Computed values

When the (101) surface of bct Sn in I4/mmm (7.7 Å film) is calculated with LDA (remark: doubtful), the density of states within about 0.2 eV of the Fermi level is 0.519 states/eV per atom.
We ran r²SCAN on the (100) surface of PdCrO4 in Cmmm (9.4 Å film) and found that its density of states within about 0.2 eV of the Fermi level is 0.353 states/eV per atom, its spin polarisation near the Fermi level is 83.75 % and its largest spin moment on one atom is 2.106 μB.
We ran r²SCAN on the Nb5Ta8 (1 0 0) surface in P-1 (5.2 Å thick) and found that its density of states within about 0.2 eV of the Fermi level is 1.221 states/eV per atom.
We ran r2SCAN+D3(BJ)-ATM on the AlK2F6 (10-10) surface in P-3m1 (9.7 Å thick) (remark: doubtful: a missing or small moment may come from starting with too little spin, or none) and found that its density of states within about 0.2 eV of the Fermi level is 1.455 states/eV per atom.
When a (100) surface slab of NiScC2 (~8 Å thick) is calculated with PBEsol, the density of states within about 0.2 eV of the Fermi level is 0.493 states/eV per atom.
When the Pd4P (1 1 0) surface in I4_1/a (3.6 Å thick) is calculated with r2SCAN+rVV10, the density of states within about 0.2 eV of the Fermi level is 0.561 states/eV per atom.
When the Zn5Au (0 0 1) surface in P2_1/m (11.3 Å thick) is calculated with PBEsol (remark: doubtful), the density of states within about 0.2 eV of the Fermi level is 0.266 states/eV per atom.
We ran HISS on the Ga2RuCa (0 1 0) surface in Pnma (10.2 Å thick) and found that its density of states within about 0.2 eV of the Fermi level is 0.399 states/eV per atom.
We ran LDA on SnAgNb4C2 in P-6m2 and found that its density of states within about 0.2 eV of the Fermi level is 0.542 states/eV per atom.
We ran HSE06 on the Mn3Hf2Ge (10-10) surface in P6_3/mmc (8.5 Å thick) and found that its density of states within about 0.2 eV of the Fermi level is 0.530 states/eV per atom, its spin polarisation near the Fermi level is -36.23 % and its largest spin moment on one atom is 4.123 μB.
We ran PBEsol on the PdPtHfMg (1 1 0) surface in F-43m (11.4 Å thick) (remark: doubtful) and found that its density of states within about 0.2 eV of the Fermi level is 0.595 states/eV per atom.
When NiNb4 in Fmmm is calculated with vdW-DF-cx, the density of states within about 0.2 eV of the Fermi level is 1.021 states/eV per atom.
We ran r²SCAN on the (100) surface of Ca2Cu2Ga in C2/c (13.7 Å film) and found that its density of states within about 0.2 eV of the Fermi level is 0.477 states/eV per atom.
We ran HSE06 on a (100) surface slab of AlGaZn2Ca (thickness ≈ 10 Å, indexed as {100} in the underlying tetragonal cell) and found that its density of states within about 0.2 eV of the Fermi level is 0.330 states/eV per atom.
We ran vdW-DF2 on a (11-20) surface slab of Cu3Sr (≈10 Å thick, Cu → Ag substitution at the outermost Cu sites) (remark: doubtful) and found that its density of states within about 0.2 eV of the Fermi level is 0.415 states/eV per atom.
We ran r2SCAN+rVV10 on Au2MnMg in Fm-3m and found that its density of states within about 0.2 eV of the Fermi level is 0.356 states/eV per atom, its mean Fermi velocity is 10.34 10⁵ m/s, its spin polarisation near the Fermi level is -26.06 % and its largest spin moment on one atom is 4.310 μB.